Within GGA-PBE, the (010) surface of ZrTiGe$_2$ [Amm2, orthorhombic] (5.8-Å-thick slab) is found to have a work function of 3.79 eV.
The (100) surface of BaCu2S2 [I4/mmm] (7.7 Å film) was studied in GGA-PBEsol, where its electron affinity χ equals 3.33 eV.
Within GGA-PBEsol, a neutral N-on-Ga antisite in InGaAl2N4 [Cm] (32-atom cell) is found to have a mean outward NN displacement Δr around the defect of 0.074 Å and a greatest distance moved by any host atom of 0.302 Å.
The (010) surface of IrNiSi2 [Pmc21] (12.0 Å film) was studied in GGA-PBE, where its work function equals 4.65 eV.
Within HSE06@PBE, the (001) surface of zinc metastannate [C2/m, monoclinic] (17.4-Å-thick slab) is found to have an electron affinity χ of 5.96 eV.
A neutral Ge vacancy (site 5 of 9) in SnGe9 [Cm] (30-atom cell) was studied in r2SCAN meta-GGA, where its D(E) averaged from about 0.4 eV below to about 0.4 eV above E$_F$ equals 0.195 states/eV per atom.
Within GGA-PBEsol, selenium substituting for nitrogen in a sheet of boron nitride (1 of 16 replaced) is found to have an energy of substitution of 5.65 eV.
The (001) surface of CuAuSn [I4/mmm, tetragonal] (13.0-Å-thick slab) was studied in GGA-PBE, where its average nearest-neighbor distance equals 2.746 Å, its slab thickness between the outermost nuclei equals 10.59 Å and its minimum nearest-neighbour distance equals 2.675 Å.
Within DFT-LDA, a sheet of lead bromide [Pnma, orthorhombic] (layer number N = 1) is found to have an E$_{vac}$ − E$_{VBM}$ of 7.21 eV.
A neutral vacancy on the oxygen sublattice (1-fold site) in tetragonal lead titanate [P4mm, tetragonal] (periodic cell with 30 atoms) was studied in GGA-PBEsol, where its mean outward NN displacement Δr around the defect equals 0.418 Å and its greatest distance moved by any host atom equals 0.544 Å.
Hafnium substituting for vanadium in a sheet of vanadium disulfide (1 of 12 replaced) was studied in r2SCAN meta-GGA (remark: doubtful), where its net μ$_{spin}$ per cell equals 8.515 μB.
The (010) surface of MnPd$_4$Zn [P2$_1$/m, monoclinic] (6.2-Å-thick slab) was studied in r2SCAN meta-GGA (remark: not the ground state), where its D(E) averaged from about 0.2 eV below to about 0.2 eV above E$_F$ equals 0.344 states/eV per atom and its largest atomic spin magnetic moment equals 4.280 μB.
Ge$_2$STe [P2$_1$/m, monoclinic] was studied in DFT-LDA, where its max. Γ phonon freq. (computed cell) equals 288.1 1/cm.
Within r2SCAN meta-GGA, Ta$_5$NbN$_6$ [Pmm2, orthorhombic] is found to have a lattice constant a of 2.942 Å, a b of 8.661 Å and a unit-cell parameter c of 5.097 Å.
Ga2NP [Pmn21] was studied in GGA-PBEsol, where its lattice constant a equals 3.483 Å, its b equals 6.156 Å, its unit-cell parameter c equals 5.699 Å, its density equals 5.013 g cm⁻³, its average nearest-neighbor distance equals 2.054 Å and its mean nearest-neighbor distance d$_{NN}$(Ga) equals 1.990 Å.
The (10$\bar{1}$0) surface of InGaO$_3$ II (5.8-Å-thick slab) was studied in PBEsol+D3(BJ), where its E$_{vac}$ − E$_{VBM}$ equals 6.42 eV.
Selenium substituting for chlorine in a sheet of cadmium chloride (1 of 24 replaced) was studied in GGA-PBEsol (remark: doubtful), where its E$_{vac}$ − E$_{VBM}$ equals 7.19 eV.
Within r2SCAN meta-GGA, iron substituting for nickel (site 5 of 5) in Pt$_3$Ni$_5$Si$_8$ [Pm, monoclinic] (1 of 10 replaced) is found to have a D(E) averaged from about 0.4 eV below to about 0.4 eV above E$_F$ of 0.270 states/eV per atom.
A sheet of NiSnBr$_6$ [R3, rhombohedral] (layer number N = 1) was studied in SevenNet-0 (machine-learned potential) (remark: doubtful: it includes the strain energy of another functional's geometry), where its ΔE$_f$ equals -0.69 eV atom⁻¹.
Nitrogen substituting for oxygen in pyrite-type HAlO$_2$ (1 of 16 replaced) was studied in r2SCAN+rVV10, where its net μ$_{spin}$ per cell equals 1 μB and its largest atomic spin magnetic moment equals 0.381 μB.
The (010) surface of NbMo [Cmmm, orthorhombic] (11.5-Å-thick slab) was studied in GGA-PBEsol (remark: doubtful: it includes the strain energy of another functional's geometry), where its E$_{surf}$ equals 2.76 J m⁻².
A neutral O interstitial in Hf2CSn MAX phase [P63/mmc] (32-atom cell, from the pure elements) was studied in r2SCAN meta-GGA (remark: doubtful: it includes the strain energy of another functional's geometry), where its defect formation energy equals -2.65 eV.
Within HSE06 hybrid DFT, the (100) surface of AgCu$_2$Cl$_3$ [I$\bar{4}$m2, tetragonal] (7.5-Å-thick slab) is found to have an E$_{vac}$ − E$_{VBM}$ of 6.36 eV.
A neutral vacancy on the silicon sublattice (4-fold site) in GeSi$_2$N$_4$ [Imma, orthorhombic] (periodic cell with 56 atoms) was studied in r2SCAN meta-GGA, where its mean outward NN displacement Δr around the defect equals 0.234 Å and its greatest distance moved by any host atom equals 0.260 Å.